Calculated properties

Crystal, Symmetry, Case, Functional, Remark, Result, experiment
Ti4W4Co4Ni3Pt, Immm, -, DFT-r2SCAN, -, mean distance from Ni to its 12 nearest neighbours 2.642 Å, -
Li₂ZnSiS₄, I-4, "(100)-oriented surface, 8.3 Å thick film", DFT-PBEsol, -, ionization potential 6.24 eV, -
HfTi3Rh4Si4, Pm, -, DFT-PBEsol, -, formation energy -1.05 eV/atom, -
In₂GaP₂As, Cm, "(010)-oriented surface, 6.1 Å thick film", DFT-r2SCAN, -, electron affinity 4.55 eV, -
TiGeTe₆, C2/m, "ultrathin sheet, 1L", r²SCAN+D3(BJ), -, electron affinity 4.35 eV, -
CoAu₅, P4/mmm, -, DFT-PBEsol, -, density of states within about 0.2 eV of the Fermi level 0.772 states/eV per atom; spin polarisation near the Fermi level -56.67 %; largest spin moment on one atom 1.772 μB, -
CdHg2Te3, Pm, "Tl substituting for Hg (site 3 of 4), 1 in 8", DFT-r2SCAN, -, lattice constant a 8.067 Å; lattice constant b 4.680 Å; lattice constant c 11.45 Å; mean distance from the doped site to its 4 nearest neighbours 3.018 Å; change in volume per atom 1.647 %, -
SrCaAg, I4mm, "(100)-oriented surface, 9.5 Å thick film", DFT-r2SCAN, -, density of states within about 0.2 eV of the Fermi level 0.822 states/eV per atom, -
Ta4PtNi, -, "(101) film, about 8 Å thick, with Co for the outermost Ni", DFT-PBEsol, -, density of states within about 0.2 eV of the Fermi level 0.923 states/eV per atom, -
ordered In₀.₂₅Ga₀.₂₅Al₀.₅N, P3m1, "C substituting for N (C_N) (site 7 of 8), substitution level 1/24", DFT-r2SCAN, -, lattice constant a 3.221 Å; lattice constant c 21.25 Å; mean distance from the doped site to its 4 nearest neighbours 2.060 Å; change in volume per atom 0.395 %, -
CaZnPH, P6₃mc, "(11-20)-oriented surface, 6.0 Å thick film", r²SCAN+rVV10, -, electron affinity 3.06 eV, -
YScZn₆, P4/mmm, -, r²SCAN+SOC, -, density of states within about 0.4 eV of the Fermi level 0.281 states/eV per atom, -
ordered Ga₀.₅Al₀.₅P₀.₅As₀.₅, Pmm2, "Zn substituting for Al (Zn_Al), substitution level 1/8", vdW-DF, -, computed widest gap near the Fermi level 1.414 eV; computed gap between filled and empty levels 0.000 eV, -
Ti₄MoC₅, R-3m, "Sc substituting for Ti (Sc_Ti) (site 1 of 2), substitution level 1/16", DFT-HSE06, doubtful: it includes the strain energy of another functional's geometry, substitution energy 1.28 eV, -
CaAl₂O₄, P2₁/m, "Ag substituting for Ca (Ag_Ca), substitution level 1/4", HSE12s, -, computed widest gap near the Fermi level 3.646 eV; computed gap between filled and empty levels 2.486 eV; net spin moment of the cell 1 μB; largest spin moment on one atom 0.486 μB, -
Pd₅Se, C2/m, -, r²SCAN+D3(BJ), -, volume 15.1 Å³/atom, -
KCrS₂, P-3m1, "(10-10)-oriented surface, 6.2 Å thick film", HSE12, -, magnetic moment 0.75 μB/atom, -
In4GeS3, Pmmn, "(100) surface, 8.3 Å film", DFT-r2SCAN, -, surface energy 0.37 J/m2, -
MgPd₇Te₂, I4/mmm, "neutral Te vacancy (V_Te), 30-atom simulation cell, with respect to the elemental phases", TM, doubtful: it includes the strain energy of another functional's geometry, formation energy 3.19 eV, -
Y₂AgCu₄Ga₃, C222, "Sn substituting for Ga (Sn_Ga) (4-fold site), substitution level 1/9", PET-OMat-S (machine-learned potential), -, substitution energy -0.08 eV, -
ordered Hf₀.₇₅Ti₀.₂₅N, C2/m, "O substituting for N (O_N) (site 1 of 5), substitution level 1/24", DFT (LDA), doubtful: it includes the strain energy of another functional's geometry, substitution energy -1.37 eV, -
Rh₂Co₃, I4/mmm, "(101)-oriented surface, 5.1 Å thick film", PBEsol+DMFT, -, computed band gap 0.00 eV, -
Ba8Mg, I4/mmm, -, DFT-PBEsol, -, formation energy 0.02 eV/atom, -
Ge₄P₇N, R3, -, DFT-PBEsol, -, formation energy 0.09 eV/atom, -
NaHClBr, Cm, "(010) surface, 4.4 Å film", DFT-r2SCAN, -, surface energy 0.13 J/m2, -
ZrInSn, Cmcm, "(001)-oriented surface, 8.3 Å thick film", DFT-r2SCAN, -, work function 4.08 eV, -
NiAs-type AlAs, P6₃/mmc, "Ga substituting for Al (Ga_Al), substitution level 1/24", r²SCAN+rVV10, -, density of states within about 0.4 eV of the Fermi level 0.192 states/eV per atom, -
SrNi₂Si, Pmmn, -, PET-OMat-S (machine-learned potential), -, shear modulus (Hill average) 23.12 GPa; Young's modulus (Hill average) 62.16 GPa; Poisson's ratio (Hill average) 0.344; longitudinal speed of sound in a polycrystal 4.325 km/s; transverse speed of sound in a polycrystal 2.106 km/s; elastic Debye temperature 266.0 K, -
LiCa₃SbO₆, R-3c, "Na substituting for Ca (Na_Ca), substitution level 1/12", DFT-PBEsol, -, substitution energy 4.77 eV, -
ordered BiSbS₀.₅Te₂.₅, P2/m, -, PET-OMat-S+D3(BJ) (machine-learned potential), -, volume 31.1 Å³/atom, -
ZrV₂O₇, Pa-3, "Pt substituting for Zr (Pt_Zr), substitution level 1/4", DFT-HSE06, -, computed widest gap near the Fermi level 3.252 eV; computed gap between filled and empty levels 3.252 eV, "undoped ZrV2O7 (Pa-3): optical gap 2.05 eV (ceramic, 298 K, UV-vis absorption)"
MgIn₂Bi, P4/mmm, "neutral C interstitial defect (Cᵢ), 32-atom simulation cell, with respect to the elemental phases", DFT-r2SCAN, doubtful, formation energy 3.03 eV, -